Simulation summary

compound & space group & case & theory & remark & result \\
\hline
reaction Ir(C2H4)2(Cp)* → Ir(C2H4)2* + (Cp)* on Ir(211) precovered with 1.6 (Cp) per nm² & - & in-plane cell area 1.82 nm² & harmonic transition-state theory on RPBE//rev-vdW-DF2 & an adsorbate's ring lies on the surface, and has nearly left its metal; the barrier may be too high, as the path starts above the reactants' lowest state; the saddle has no imaginary mode on a rigid slab; may be too fast, as any rise to the separated fragments isn't counted; the reactant is unbound in this method, so this means little & log₁₀ of the forward rate constant kf (s⁻¹) at 200 °C 13.0; log₁₀ of the forward rate constant kf (s⁻¹) at 300 °C 13.1; log₁₀ of the forward rate constant kf (s⁻¹) at 400 °C 13.1 \\
aqueous reaction HOCl + H15FOSi10 (SMILES O[Si]1(F)[SiH]2[SiH2][SiH]3[SiH2][SiH]([SiH2]2)[SiH2][SiH]1[SiH2]3) → HCl + H15FO2Si10 (SMILES O[Si]1(F)O[SiH]2[SiH2][SiH]3[SiH2][SiH]([SiH2]2)[SiH2][SiH]1[SiH2]3) & - & 1 M undissociated species in pure water, implicit solvent only & ωB97M-V/SMD//B3LYP-D4 & checked against only a few measurements & reaction free energy at 25 °C -432.1 kJ/mol; ΔE_rxn (electronic) -437.3 kJ/mol \\
the gas-phase abstraction Rh(MeCp)(chd) + Br → Rh(cyclo[C(CH2)CHCHCHCH])(chd) + HBr & - & chd: 1,3-cyclohexadiene & transition-state theory with Eckart tunneling on r²SCAN-D4//ωB97X-D3(BJ) & not checked against measurements & log10(k∞/cm³ molecule⁻¹ s⁻¹) at 100 °C -9.6; log10(k∞/cm³ molecule⁻¹ s⁻¹) at 200 °C -9.6; log10(k∞/cm³ molecule⁻¹ s⁻¹) at 300 °C -9.7; log10(k∞/cm³ molecule⁻¹ s⁻¹) at 400 °C -10.0 \\
theta-Al2O3 & - & Mg-F pair (Mg_Al–F_O), charge +1, spin 1/2, on the O site with 3 Al at a mean 1.83 Å and the Al site with 6 O at a mean 1.93 Å, about C1 symmetry, nucleus: O with 2 Al at 1.83 to 1.98 Å and 1 Mg at 2.10 Å, with the most spin & HSE06 & HSE06, which gave the structure, may spread the hole too far & integrated p spin density inside the atomic PAW sphere 0.644 electrons \\
β-Ga2O3 & C2/m, no. 12 & Li-Al pair (Li_Ga–Al_Ga), -2 charge state, on the gallium site with 6 oxygen neighbors between 1.94 and 2.07 Å & r2SCAN & such values missed their lab check & initial-state O 1s core-level binding energy shift relative to the pristine crystal for an atom 1.2 Å from the defect center -1.98 eV; initial-state O 1s core-level binding energy shift relative to the pristine crystal for an atom 1.5 Å from the defect center -1.55 eV; initial-state O 1s core-level binding energy shift relative to the pristine crystal for an atom 2.4 Å from the defect center -0.78 eV; initial-state O 1s ΔBE referenced to the defect-free host (1 atom, distance to defect center 2.5 Å, algebraic minimum over 2 nonequivalent sites at that distance) -1.64 eV; O 1s BE(defective) − BE(pristine), initial state only, single atom, higher-valued of 2 kinds of site at 2.5 Å from the defect centre -0.86 eV; initial-state O 1s core-level binding energy shift relative to the pristine crystal for an atom 2.6 Å from the defect center -1.41 eV \\
polar orthorhombic (Pca21) Hf0.5Zr0.5O2 with La on 6.25% of the cation sites and Ta on 6.25% of the cation sites & - & (001) film at +2% biaxial strain, one quasi-random Hf14Zr14La2Ta2O64 cell, single domain, axis 1 the long one and 3 along the polarization as counted from fluorite & PBEsol & not checked against measurements & piezoelectric strain coefficient d33,f of a clamped thin film, normal to the film plane -7.45 pm/V \\
reactant complex of the gas-phase protolysis Sc(MeCp)3 + HCOOH → Sc(HCOO)(MeCp)2 + MeCpH & - & singlet; MeCpH: 1-methylcyclopentadiene & ωB97M-V//ωB97X-D3(BJ) & not checked against measurements & enthalpy relative to the separated reactants at 298 K -59.3 kJ/mol \\
adsorbed O atom on PtSi(011) with Si termination & - & axes b < a < c, 1.3 O atoms/nm², most stable site & r²SCAN+rVV10 on rescaled rev-vdW-DF2 geometries & the same calculation in rev-vdW-DF2 missed its lab check on pure metals; metastable, as a structure with a displaced host atom lies lower & adsorption energy Ead of oxygen with μ_O = E(H2O) − E(H2) (gas-phase molecules, Ead < 0 exothermic) -0.41 eV \\
Ce-doped polar orthorhombic Hf0.5Zr0.5O2 (Pca2₁) with Ce on 6.25% of cation sites & - & in-plane cell vectors of the polar phase's (001) plane scaled by +3% biaxial strain, own orientation of lowest energy, one special quasi-random Hf15Zr15Ce2O64 cell & r²SCAN+rVV10 & - & mean atomic charge of Ce from Bader analysis 2.42 e; mean atomic charge of Hf from Bader analysis 2.73 e; mean atomic charge of Zr from Bader analysis 2.69 e; mean atomic charge of O from Bader analysis -1.35 e \\
GaP & - & vacancy-S pair (V_Ga–S_P), charge -1, spin 1/2, about Cs symmetry, nucleus: S with 3 Ga at 2.34 to 2.35 Å, part of the defect, 3.77 Å from the atom with the most spin & DD-PBE0 on HSE06 geometries & - & CQ(³³S) 18.3 MHz; Voronoi spin population of the atom 0.005 electrons \\
surface step CH2CCH(CH2)O* + O* → CH2CH(O)CCH* + OH* on the (100) face of rhodium & - & - & optB88-vdW//rev-vdW-DF2 & the same calculation in rev-vdW-DF2 missed its lab check; a lower path, on which other bonds change too, may exist & activation energy relative to the separately adsorbed reactants 1.12 eV \\
anatase TiO2 co-doped with 1 Zn substituting for Ti and 2 interstitial H per 16 formula units & - & most stable configuration found, fully relaxed cell, P1 symmetry, ideal anatase axes with a ≤ b & r²SCAN+rVV10 & not checked against measurements; includes local shifts around the defects & mean polar off-centring of titanium along the a axis 0.015 angstrom; average polar displacement of Ti along b 0.004 angstrom; average Ti polar off-centering along c 0.001 angstrom; P_ion (formal charges) 1.7 μC cm⁻² \\
the gas-phase protolysis TaI5 + CH3CH2OH → Ta(CH3CH2O)I4 + HI & - & - & r²SCAN-D4//ωB97X-D3(BJ) & the same calculation in ωB97M-V missed its lab check on transition metals' reaction enthalpies & enthalpy change from reactants to products at 298 K -62.4 kJ/mol \\
lanthanum interstitial in amorphous Ni60Nb40 & - & largest interstitial voids as initial sites, relaxed, arithmetic mean over sites & r2SCAN & this method missed its lab check; a learned potential made the glass; other atoms move most in some hops; single hops understate the barrier to diffusion & migration barrier of the lowest-energy single hop, relative to its starting site 1.72 eV \\
monoclinic HfO2 & P2_1/c, no. 14 & La-In pair (La_Hf–In_Hf), charge -1, spin 1/2, about C1 symmetry, nucleus: O with 1 O at 2.12 Å and 3 Hf at 2.16 to 2.18 Å, with the most spin & r²SCAN on HSE06 geometries & this charge is never the stable one; in a test radical the isotropic part was over 25% off the all-electron value & ¹⁷O hyperfine coupling (Axx + Ayy + Azz)/3 -93.6 MHz; anisotropic ¹⁷O hyperfine coupling constant b (A∥ = a + 2b) -76.3 MHz \\
CHCHCHCHCHC* → CHCCHCHCHC* + H* on Al/Ru-terminated RuAl(110) & - & - & optB88-vdW//rev-vdW-DF2 & the same calculation in rev-vdW-DF2 missed its lab check & Ea from the adsorbed reactant 0.55 eV \\
Ti3SiC2 & P63/mmc & Cd on Ti's site, the lowest of the inequivalent sites & RPBE on r²SCAN geometries & not checked against measurements & dissolution energy of Cd with elemental bulk Cd and Ti as reference states 4.46 eV \\
amorphous SiO2 surface model (OH coverage = 4.1 nm⁻²) & - & band of the antisymmetric Si-O stretch of O bonded to C and Si (mixed with the skeletal bend at Si bonded to C and three O; O-C stretch of CH3 bonded to O; one mode per cell) at the reacting site after the step O-H* + Si(nPr)(OMe)3 → O-Si(nPr)(OMe)2* + MeOH, in-plane cell area of 1.5 nm² & rev-vdW-DF2 & not checked against measurements; one small patch, and a learned potential made the glass; the product may have lower forms & absolute IR intensity A per cell (E-field perpendicular to the surface) 0.0 km/mol \\
gaseous RhCp(thf) & - & name: (cyclopentadienyl)(tetrahydrofuran)rhodium & binary-encounter-Bethe (BEB) theory on G0W0 levels//ωB97X-D3(BJ) & not checked against measurements & peak electron-impact total ionization cross section (TICS) 34.7 Å²; electron energy at the ionization cross section maximum 72 eV \\
Re at the W Σ3 (111) symmetric tilt GB with [1-10] tilt axis (bcc) & - & solute concentration at the boundary of 1 atom/0.70 nm² & PBEsol & the same calculation in r2SCAN missed its lab check & minimum segregation energy over all sites, relative to a substitutional site in bulk W (negative if bound) -0.71 eV \\
(21-31) twin boundary in hcp Ru with S solute & - & most stable interstitial site, solute coverage of 1 atom per 0.93 nm² & r2SCAN & this method missed its lab check & segregation energy relative to a substitutional site in bulk Ru (negative = favorable segregation) -2.42 eV \\
amorphous In-Ga oxide (In:Ga = 1:2) & - & O atom (bonded to 1 In and 2 Ga; 3.84 Å from the defect) (the higher in shift of 2 such) at an O vacancy (charge +2; the missing O was bonded to 1 In and 2 Ga; nearest metals Ga at 2.0 Å, Ga at 2.1 Å, In at 2.2 Å, Ga at 3.3 Å and Ga at 3.5 Å) & r2SCAN & not checked against measurements; a learned potential made the glass; without the cell's charged background, about 0.2 eV higher per unit of positive charge; with the core hole its sign may differ & initial-state O 1s binding energy relative to the average for oxygen in the defect-free film 0.45 eV; defect-induced initial-state shift in the O 1s binding energy of the same atom 0.10 eV \\
SiH3CH3 adsorbed on Ru/Si-terminated CsCl-type RuSi(110) precovered with 8.2 CH3 per nm² & - & in-plane cell area 0.97 nm² & rev-vdW-DF2 & this method missed its lab check on clean surfaces; the surface itself rearranges; the layer rearranges into a higher form than its reference, and a lower one may exist; it may split as it lands & weakening of adsorption relative to the clean surface (positive if weaker) 1.34 eV \\
carbon-doped oxide (SiCOH) with one CH3 for every three Si (amorphous Si30C10O55H30 model) & - & reaction Si-O + HBr → Si-Br + H-O of one molecule with one Si-O bond, for cleavage of one 1.62 Å bond selected for a low transition-state energy, where the attacked Si has 4 O neighbors and the departing O has 2 Si neighbors, with an Si–O–Si angle of 122° & r²SCAN+rVV10 & the glass is a bond-switching model; the attacked bond doesn't fully break & calculated Γ-point band gap of the cell at the transition state 4.88 eV; calculated zone-centre energy gap of the cell at the product geometry 5.75 eV \\
a-In–Ga–Zn–O with cation ratio In:Ga:Zn = 5:1:6 & - & In atom (neighbours O at 2.06, 2.06, 2.07 and 2.07 Å; nearest metal Zn at 3.03 Å; 2.27 Å from the defect) at an O vacancy (charge +1; the missing O was bonded to 2 In and 2 Zn; nearest metals Zn at 2.1 Å, In at 2.1 Å, Zn at 2.2 Å, In at 2.3 Å and Ga at 3.7 Å) & r2SCAN & not checked against measurements; a learned potential made the glass; the structure isn't a minimum in HSE06; it may ionize in a larger cell; this method's Ga and In couplings were 30 to 70% too small in two measured radicals; the isotropic part lacks core polarization; this form is never the stable one in HSE06 & isotropic ¹¹⁵In HFCC 311 MHz; principal value of A(¹¹⁵In) with the smallest magnitude 302 MHz; principal hyperfine parameter Aii of ¹¹⁵In (second largest in magnitude) 304 MHz; strongest principal hyperfine coupling to the indium-115 nucleus 328 MHz \\
gaseous Ti(C15H21N3Si)(NMe2)2 (C15H21N3Si has SMILES Cc1c(C)c(C)[c-]([Si](C)(C)[N-]c2ncccn2)c1C) & - & from the crystal with space group P21/c, 8 formula units per primitive cell & rev-vdW-DF2 & - & electric dipole moment 1.68 D; d_avg(Ti–N) 1.962 angstrom; d_avg(Ti–C) 2.403 angstrom \\
charge-compensated Eu-doped tetragonal ZrO2 (P42/nmc) with Eu on 6.25% of cation sites and vacancies on 1.56% of O sites & - & zero stress, one Zr30Eu2O63 special quasirandom structure (SQS) & r2SCAN & not checked against measurements & one third of the trace of the optical dielectric tensor 5.03 \\
4H-SiC (P63mc) with Be on 2.78% of the Si sites (1.3×10²¹ cm⁻³) & - & periodic array of neutral dopants, site beside 4 C (hexagonal), at the undoped r2SCAN lattice, site symmetry 3m, no spin-orbit coupling & r2SCAN & not checked against measurements; another form is close in energy, and other methods may prefer it & percentage contribution of beryllium to the conduction band minimum (CBM) 0.2 %; CBM spin splitting (minority − majority) 0.006 eV \\
ordered Mg0.75Cd0.25Te & P-43m, no. 215 & Ge-for-Te substitution (Ge_Te), chemically ordered alloy & DD-RSH-CAM & - & nearest-neighbour Ge–Te distance, charge state +4 2.76 angstrom; Ge off-site displacement, q = +4 2.34 angstrom; nearest-neighbour Ge–Cd distance, charge state +2 2.57 angstrom; Ge off-site displacement, q = +2 2.32 angstrom; nearest-neighbour Ge–Cd distance, charge state +1 2.91 angstrom; Ge off-site displacement, q = +1 0.09 angstrom \\
bare rutile TiO2(110) & - & Si atom (in Cl3Si; bonded to 3 Cl, and to O of the surface) of the adsorbed product of the step Si2Cl6 → SiCl3* + SiCl3* (SiCl3 = trichlorosilyl), coverage 0.87 per nm² & PBEsol ΔSCF on r²SCAN+rVV10 geometries & its lab check passed, but had no case like this; the product may have lower forms & Si 2p3/2 binding energy (referenced to the vacuum level of the adsorbate-free surface, calibrated to one measured line) 108.54 eV \\
amorphous In-Ga-Zn oxide (In:Ga:Zn = 1:2:1) & - & Ga atom (neighbours O at 1.84, 1.86 and 1.87 Å; H at 1.60 Å; nearest metal Zn at 3.01 Å; 1.6 Å from the defect) at an O vacancy holding one H (charge +1; as H on metal; the missing O was bonded to 2 Ga and 1 Zn; nearest metals Ga at 1.7 Å, Zn at 2.2 Å, Ga at 2.9 Å, Ga at 3.0 Å and Zn at 3.3 Å) & r2SCAN & not checked against measurements; a learned potential made the glass; includes a lasting rearrangement of the glass; without the cell's charged background, about 0.2 eV higher per unit of positive charge; with the core hole its sign may differ & initial-state Ga 1s binding energy relative to the average for gallium in the defect-free film 0.20 eV; defect-induced initial-state shift in the Ga 1s binding energy of the same atom 0.30 eV \\
low-density a-SiO2 with one extra Co atom & - & charge state q = +1, lowest-energy site per supercell, averaged over supercells & r2SCAN & this method missed its lab check; the glass is a bond-switching model & NN distance around Co 2.04 angstrom \\